| Crystal | System | Theory | Remark | Result |
|---|---|---|---|---|
| clean Mo(110) | surface Mo atom (bonded to 10 Mo, and to N of the adsorbate; 0.1 Å above the adsorbate-free surface's top heavy atom) beside intact adsorbed aniline, coverage 0.89 per nm² | r²SCAN ΔSCF on r²SCAN+rVV10 geometries | its lab check passed, but had no case like this | core-level Mo 3d5/2 binding energy (from the Fermi level, calibrated to one measured line) 227.87 eV; core-level Mo 3d5/2 binding-energy shift (relative to the substrate's own line) -0.03 eV; initial-state part of the Mo 3d5/2 shift (relative to the substrate's own line) 0.11 eV; final-state (screening) part of the Mo 3d5/2 shift (relative to the substrate's own line) -0.14 eV |
| zinc-blende BAs | P substituting for As, neutral | HSE06 | - | distance from P to B (the 4 nearest B) 1.99 Å; stretching force constant between P and B (the 4 nearest B) 8.6 eV/Å² |
| InGaZnO4 (amorphous, low density, 5.24 g/cm³) | Ga atom (bonded to 4 O; 3.67 Å from the defect) at an O vacancy holding two H (charge 0; as two H on metals; the missing O was bonded to 2 Ga and 2 Zn; nearest metals Ga at 1.8 Å, Zn at 2.1 Å, Ga at 2.7 Å, Zn at 2.7 Å and Zn at 3.6 Å) | r²SCAN | not checked against measurements; a learned potential made the glass; includes a lasting rearrangement of the glass; with the core hole its sign may differ | initial-state Ga 1s binding-energy shift (relative to its element's mean in the defect-free film) -0.46 eV; initial-state Ga 1s binding-energy shift (relative to the same atom without the defect) -0.14 eV |
| D022 TaAl3 | D022 structure | RPBE | not checked against measurements | electron-phonon coupling constant λ 0.155; transport electron-phonon coupling constant λ_tr (along a) 0.156; transport electron-phonon coupling constant λ_tr (along c) 0.194; logarithmic average phonon energy ω_log 24.7 meV |